[ωB97X-D3(BJ)] gaseous Mo(NH2)2⁻, quartet, anion of: diamidomolybdenum: stockholder (Hirshfeld) charge on Mo = -0.27 e, Hirshfeld charge on each NH2 ligand = -0.37 e, Hirshfeld spin density on Mo = 2.92, Hirshfeld spin population of each amido (NH₂) group = 0.04
[r2SCAN+rVV10] antipolar orthorhombic (Pbca) HfO2, clamped to the polar phase's (011) plane at -2% biaxial strain, in its own lowest orientation (remark: not checked against measurements): film energy relative to the polar orthorhombic phase (Pca2_1) film = -24.2 meV per formula unit
[LAK] rock-salt HgTe [Fm-3m], r2SCAN structure (remark: without dispersion, so weakly bound layers or chains may lie too far apart; the lattice has imaginary phonons at 295 K in one or more functionals): ⟨vF⟩ = 9.11 ×10⁵ m/s
[r2SCAN+rVV10] free-standing ZrO₂ slab (parent phase: polar orthorhombic Pca21, orientation: (111), cation layers: 5), polar axis c, with 1 × (F⁻ added on the positive face and H⁺ added on the negative face) per 46 Å² cell (remark: not checked against measurements): mean bond length of F bound to 1 cation (at the polarization's positive face) = 1.97 Å, mean Bader charge of F bound to 1 cation (at the polarization's positive face) = -0.74 e, mean d(M–O_2c) at the P⁺ surface = 2.00 Å, average q_Bader of O bound to 2 cations (P+ face) = -1.25 e, mean d(M–O_3c) at the P⁺ surface = 2.18 Å, average q_Bader of O bound to 3 cations (P+ face) = -1.33 e
[r2SCAN-D4//ωB97X-D3(BJ)] gas-phase dissociative electron attachment e⁻ + MoCl3(NEtMe) → MoCl3⁻ + NEtMe (remark: not checked against measurements): Eth (thermochemical, 0 K) = 0.57 eV
[HSE06 on r2SCAN geometries] a-InGaZnO (In:Ga:Zn = 1:3:6), Ga atom (bonded to 4 O; 2.50 Å from the defect) at interstitial H (charge +1; as a hydroxyl; nearest metals Zn at 2.4 Å, Ga at 2.4 Å, Ga at 2.5 Å, Ga at 2.5 Å and Zn at 2.6 Å) (remark: such values missed their lab check; a learned potential made the glass; includes a lasting rearrangement of the glass): nuclear quadrupole coupling constant C_Q of ⁷¹Ga = 23.5 MHz
[CCSD(T)//ωB97X-D3(BJ)] gas-phase dissociation SeH(SMe) → Se(SMe) + H (remark: not checked against measurements): D_0 = 2.78 eV
[r2SCAN+rVV10 with HSE06 band edges] hexagonal CdSe, Cd-site Y (Y_Cd), in the growth that favours it most, with chemical potentials relative to the elements of -3.31 eV for Y and 0 eV for Cd (remark: not checked against measurements): formation energy E_f of the defect with charge +1 for a Fermi level at the top of the valence band = -0.50 eV, defect formation energy with EF halfway between the VBM and CBM = 0.29 eV